First-principles data

- pentatitanium trisilicide in P63/mcm, #193, tin interstitial: optB86b-vdW on r2SCAN geometries (remark: not checked against measurements; it pushes an atom of Si off its site) Sn defect formation energy (reference: elemental bulk Sn) 0.87 eV
- polar o-HfO2 with 6.25% of the cations replaced by Ti, (111) film, in-plane biaxial strain +2%, a single quasi-random Hf30Ti2O64 configuration, best (lowest) unconstrained path found for reversing P in 32 f.u.: r2SCAN+rVV10 transition-state volume per cation 33.29 Å3, theoretical Eg (at the transition state) 3.31 eV
- process CF2Br2(g) + e⁻ → CF2Br(g) + Br⁺(g) + 2e⁻: CCSD(T)//ωB97X-D3(BJ) thermodynamic threshold energy at 0 K 14.39 eV
- tantalum monocarbide in Fm-3m, #225, Si randomly substituted for Ta, 5.8 defects per 100 lattice sites, i.e. 12% of the Ta sublattice, static lattice, directionally averaged: r2SCAN + Kubo-Greenwood on PBEsol geometries (remark: not checked against measurements) electrical resistivity in the T → 0 limit 53.7 micro-ohm cm, ratio of residual resistivity ρ0 to defect content 9.3 μΩ cm per % of sites